Simulation summary

- PdTe₂ (space group Pnma, no. 62), substitutional Br on the Te site (site 2 of 2), 1 in 16: N12 average DOS within approximately ±0.4 eV of the Fermi level 0.499 states/eV per atom
- Al₃B₂As₅(100) surface (space group Imm2, no. 44), 3.7 Å film: HSE06 hybrid DFT surface energy per unit area 0.61 J m-2
- Cs2Rb2TeSSe4 (space group Cm): DFT (PBEsol) formation energy per atom -0.81 eV atom⁻¹
- CsH₂N(110) surface (space group P2₁/m, no. 11), 9.6 Å film: HSE06 hybrid DFT surface energy per unit area 0.04 J m-2
- AgZn₂BO₄ (space group I4̄2m, no. 121): LAK computed smallest direct gap 2.053 eV
- ScRh₃Si₇ (space group R3̄c, no. 167), substitutional Al on the Si site (9-fold site), 1 in 28: optB88-vdW average DOS within approximately ±0.4 eV of the Fermi level 0.124 states/eV per atom
- MnBr₂ (space group P6₃mc, no. 186), nanosheet, 2 layers: r²SCAN+rVV10 maximum local spin moment 4.512 Bohr magnetons
- B2 TiRu (space group Pm3̄m, no. 221), substitutional Fe on the Ru site, 1 in 16: DFT (PBEsol) substitution energy 0.67 eV
- Ga₂Al₂P₃As (space group Cmm2, no. 35): PET-OMat-S+D3(BJ) (machine-learned potential) V/N 20.8 Å³ per atom
- beta-W-type Nb₃In, substitutional Na on the In site, 1 in 8: mBEEF (remark: doubtful: it includes the strain energy of another functional's geometry) substitution energy 3.67 eV
- U₂Fe₂Sn(100) surface (space group P4/mbm, no. 127), 7.2 Å film: DFT-LDA (remark: doubtful: it includes the strain energy of another functional's geometry) surface energy per unit area 1.86 J m-2
- L12 VPt₃: HSE06 hybrid DFT average DOS within approximately ±0.2 eV of the Fermi level 0.526 states/eV per atom, spin polarization near the Fermi level 17.75 %, maximum local spin moment 1.865 Bohr magnetons [experimental value: VPt3 (phase not stated): ordered moment 1 μB (for V, 1.7 K, atomically ordered)]
- SbBO₃ (space group P1̄, no. 2), nanosheet, 4 layers: DFT-LDA computed electronic band gap 2.92 eV
- Cd₂OSe (space group Cmc2₁, no. 36): DFT (PBEsol) average DOS within approximately ±0.2 eV of the Fermi level 0.065 states/eV per atom
- Sr₂TiPd₃As₄ (space group P4̄m2, no. 115), neutral Sr-on-Ti antisite defect, 40-atom cell, from the pure elements: r²SCAN+rVV10 E_f 0.19 eV
- Ca₂Mg₃Pd (space group R3̄m, no. 166): MS-B86bl average DOS within approximately ±0.4 eV of the Fermi level 0.595 states/eV per atom
- Sc₃In₃Al₂N₈ (space group P3m1, no. 156), neutral Sc vacancy, 32-atom cell: DFT (PBEsol) net μ_spin per cell 3 Bohr magnetons, maximum local spin moment 0.494 Bohr magnetons
- Fe2P2O7 (space group C2/m): optB86b-vdW maximum local spin moment 3.608 Bohr magnetons
- Au₇CuAl₂(100) surface (space group I4/mmm, no. 139), 8.3 Å film: WC (remark: doubtful) average DOS within approximately ±0.2 eV of the Fermi level 0.374 states/eV per atom
- ScPt₂Zn₃ (space group P6/mmm, no. 191), neutral Sc-on-Zn antisite defect, 36-atom cell, from the pure elements: r²SCAN+SOC E_f -0.29 eV
- K₂MnI₃Cl₃ (space group Fmm2, no. 42): r2SCAN meta-GGA crystal density 3.474 g/cm³, avg. NN distance rNN 2.734 Å, unit-cell parameter a 10.35 Å, unit cell dimension b 10.62 Å, cell length c 10.79 Å, average distance from Cl to the nearest atom 2.277 Å
- RuSn2 (space group I4/mcm), Mn substituting for Ru, 1 in 8: HSE06 hybrid DFT substitution energy -0.09 eV
- NiPtBi₂ (space group P3̄m1, no. 164): DFT (PBEsol) average DOS within approximately ±0.4 eV of the Fermi level 0.556 states/eV per atom
- SrLaAgIn(110) surface (space group F4̄3m, no. 216), 11.0 Å film: r²SCAN+SOC average DOS within approximately ±0.2 eV of the Fermi level 0.639 states/eV per atom
- CdSb₂(0001) surface (space group P3̄m1, no. 164), 5.5 Å film: HSE06 hybrid DFT (remark: doubtful) vacuum work function 4.00 eV
- CoNi(112̄0) surface (space group P6̄m2, no. 187), 7.4 Å film: DFT (PBEsol) surface energy per unit area 2.94 J m-2
- Mn₂Fe₂Pt₄Ni₅ (space group Cm, no. 8): PET-OMat-S (machine-learned potential) transverse wave speed cT in a polycrystalline solid 2.430 km s⁻¹, Debye temperature from elastic wave velocities 344.0 K
- CaBSi(112̄0) surface (space group P6̄m2, no. 187), 10.6 Å film: HSE06 hybrid DFT average DOS within approximately ±0.2 eV of the Fermi level 0.303 states/eV per atom
- Pd₇Au₅(100) surface (space group C2/m, no. 12), 6.4 Å film: DFT (PBEsol) (remark: doubtful: the average over energy may be far from the value at the Fermi level itself, and can even change the other way) average DOS within approximately ±0.2 eV of the Fermi level 1.466 states/eV per atom
- MgHgZn2S4 (space group R3m), (11-20) surface, 3.9 Å film: HSE06 hybrid DFT computed smallest direct gap 3.589 eV
- Pd₂Ni₂AsP (space group P4mm, no. 99): HSEsol computed electronic band gap 0.00 eV
- WMoRu6 (space group P-3m1): DFT (PBEsol) second-order elastic constant C33 640.0 GPa, second-order elastic constant C44 187.0 GPa, Poisson's ratio (Hill) 0.265, aggregate compressional wave velocity VP 6.628 km s⁻¹, transverse wave speed cT in a polycrystalline solid 3.750 km s⁻¹, Debye temperature from elastic wave velocities 517.3 K